Y_Ta at the unstable stacking fault along the 1/2[1-11] slip path on (110) in tantalum (Ta) (Im-3m) was studied in r²SCAN, where its Bader charge of Y (on the site nearest the fault plane) equals 1.17 e, its distance from Y to its nearest atom (on the site nearest the fault plane) equals 2.929 Å, its Bader charge of Y (far from the fault) equals 1.17 e, its distance from Y to its nearest atom (far from the fault) equals 2.97 Å and its relaxation volume (far from the fault) equals 8.4 Å³.
The reaction O-SiH2(NHtBu)* + H2O → O-SiH2(OH)* + tBuNH2 (co-reactant's ligand exchange; following O-H* + SiH2(NHtBu)2 → O-SiH2(NHtBu)* + tBuNH2; the grafted Si is bonded to one O of the surface) on amorphous SiO$_2$ with 4.1×10¹⁴ OH/cm² (1.45 nm² cell) was studied in HSE06-D3(BJ)//r2SCAN+rVV10 (remark: not checked against measurements; one patch of a glass that a learned potential made), where its adsorption energy before reaction (negative if bound) equals -0.47 eV and its reaction energy (from the separated reactants to the separated products) equals -0.14 eV.
An O atom (bonded to 2 In and 1 Zn; to 2 In, 1 Ga and 1 Zn without the defect; 2.94 Å from the defect) at an O vacancy (charge 0; the missing O was bonded to 1 In and 1 Ga; nearest metals In at 1.6 Å, Ga at 1.6 Å, In at 3.2 Å, Zn at 3.6 Å and Ga at 3.8 Å) in a-InGaZnO$_4$ at a low density of 4.75 g/cm³ was studied in r²SCAN (remark: such values missed their lab check; a learned potential made the glass), where its quadrupole coupling C_Q of ¹⁷O equals 3.98 MHz and its field-gradient asymmetry η equals 0.73.
atomic F adsorbed on a free sheet of graphene (coverage 0.77 per nm²) was studied in r2SCAN+rVV10, where its net Bader charge on the adsorbate equals -0.59 e, its work function change on adsorption equals 0.78 eV and its magnitude of the adsorbate's Hirshfeld spin moment equals 0.00 μB.